Calculated properties

amorphous Ga-Zn oxide (Ga:Zn = 5:1), O atom (bonded to 3 Ga; 3.89 Å from the defect) at an O vacancy (charge +2; the missing O was bonded to 3 Ga; nearest metals Ga at 1.5 Å, Ga at 2.0 Å, Ga at 2.8 Å, Ga at 3.0 Å and Ga at 3.4 Å) by DFT (r2SCAN) (remark: not checked against measurements; a learned potential made the glass; without the cell's charged background, about 0.2 eV higher per unit of positive charge; with the core hole its sign may differ) → initial-state O 1s core-level shift (CLS) from the mean O binding energy in the defect-free film 0.25 eV, defect-induced initial-state shift in the O 1s binding energy of the same atom 0.52 eV
amorphous InGaZnO_x (In/Ga/Zn molar ratio 1/3/6), O atom (bonded to 2 Ga and 1 Zn; 3.86 Å from the defect) at interstitial H (charge -1; as a hydroxyl; nearest metals Zn at 2.4 Å, In at 2.6 Å, Ga at 2.6 Å, Ga at 2.6 Å and Zn at 2.7 Å) by DFT (r2SCAN) (remark: not checked against measurements; a learned potential made the glass; metals trap two of the electrons, and in HSE06 such forms are almost never as stable as charge +1; without the cell's charged background, about 0.2 eV higher per unit of positive charge; with the core hole its sign may differ) → initial-state O 1s core-level shift (CLS) from the mean O binding energy in the defect-free film 0.30 eV, defect-induced initial-state shift in the O 1s binding energy of the same atom -0.10 eV
amorphous In-Zn oxide (In:Zn = 1:2), O atom (bonded to 1 In and 3 Zn; 3.80 Å from the defect) at interstitial H (charge -1; as a hydroxyl; nearest metals Zn at 2.4 Å, In at 2.5 Å, Zn at 2.6 Å, In at 2.7 Å and Zn at 2.7 Å) by DFT (r2SCAN) (remark: not checked against measurements; a learned potential made the glass; it may ionize in a larger cell; metals trap two of the electrons, and in HSE06 such forms are almost never as stable as charge +1; without the cell's charged background, about 0.2 eV higher per unit of positive charge; with the core hole its sign may differ) → initial-state O 1s core-level shift (CLS) from the mean O binding energy in the defect-free film 0.31 eV, defect-induced initial-state shift in the O 1s binding energy of the same atom 0.13 eV
amorphous Ga-Zn-O with Ga:Zn = 2:1, O atom (of a hydroxyl; neighbours Ga at 1.91 Å (which has 5 O), Zn at 1.94 Å (4 O); H at 0.975 Å; 0.97 Å from the defect) at interstitial H (charge +1; as a hydroxyl; nearest metals Zn at 2.3 Å, Ga at 2.4 Å, Ga at 2.9 Å, Zn at 3.0 Å and Ga at 3.1 Å) by DFT (r2SCAN) (remark: not checked against measurements; a learned potential made the glass; includes a lasting rearrangement of the glass; without the cell's charged background, about 0.2 eV higher per unit of positive charge; with the core hole its sign may differ) → initial-state O 1s core-level shift (CLS) from the mean O binding energy in the defect-free film 0.54 eV, defect-induced initial-state shift in the O 1s binding energy of the same atom 1.24 eV